First-principles data

[SevenNet-l3i5+D3(BJ) (machine-learned potential)] Zr₂N₂O [I4/mmm, No. 139] (remark: without LO-TO splitting): highest phonon wavenumber at q = 0 (without LO–TO splitting) = 744 cm⁻¹
[PBEsol] HfTi₂N₂ [Immm, No. 71] (remark: without LO-TO splitting): highest phonon wavenumber at q = 0 (without LO–TO splitting) = 623 cm⁻¹
[PET-OMAD-S (machine-learned potential)] Hf₂Ti₃Ge₄ [P2₁/c, No. 14] (remark: without LO-TO splitting): highest phonon wavenumber at q = 0 (without LO–TO splitting) = 314 cm⁻¹
[PBEsol] SrAg₃Ga₂ [C2/m, No. 12] (remark: without LO-TO splitting): highest phonon wavenumber at q = 0 (without LO–TO splitting) = 232 cm⁻¹